- ordered Na0.75Li0.25S [P-3m1], under biaxial strain of -1.2% in the (0001) plane: vdW-DF-cx reciprocal of the direction-averaged inverse hole effective mass 1.452 m_e
- Ga2AlBN4 [Cm]: GGA-PBEsol reciprocal of the direction-averaged inverse hole effective mass 0.609 m_e
- GeHfO3 [Amm2]: r²SCAN reciprocal of the direction-averaged inverse hole effective mass 0.831 m_e
- Cd3MnTe4 [Pmm2], +4.5% biaxial strain in the (001) plane: GGA-PBEsol reciprocal of the direction-averaged inverse hole effective mass 0.246 m_e, maximum atom-resolved spin moment 4.142 Bohr magnetons, strain energy 14.86 meV/atom, half-trace of the in-plane stress tensor (compression negative) 1.577 GPa